compound  symmetry  functional  result
Mg3P2  Ia-3  r2SCAN with spin–orbit coupling  valence-band ΔSO 0.051 eV; magnitude of the valence-band spin splitting 0.00 meV; linear spin-splitting coefficient for holes 0.00 eV Å; conduction-electron spin splitting 0.00 meV; conduction-band spin-splitting coefficient α 0.00 eV Å
CuCa2O2Br  R-3m  r2SCAN with spin–orbit coupling  valence-band ΔSO 0.18 eV; magnitude of the valence-band spin splitting 0.00 meV; linear spin-splitting coefficient for holes 0.00 eV Å; conduction-electron spin splitting 0.00 meV; conduction-band spin-splitting coefficient α 0.00 eV Å
SnSrK2Se4  I-42m  r2SCAN with spin–orbit coupling  valence-band ΔSO 0.19 eV; magnitude of the valence-band spin splitting 5 meV; linear spin-splitting coefficient for holes 0.15 eV Å; conduction-electron spin splitting 0.00 meV
Na6BrCl5  C2/m  r2SCAN with spin–orbit coupling  valence-band ΔSO 0.29 eV; magnitude of the valence-band spin splitting 0.00 meV; linear spin-splitting coefficient for holes 0.00 eV Å; conduction-electron spin splitting 0.00 meV; conduction-band spin-splitting coefficient α 0.00 eV Å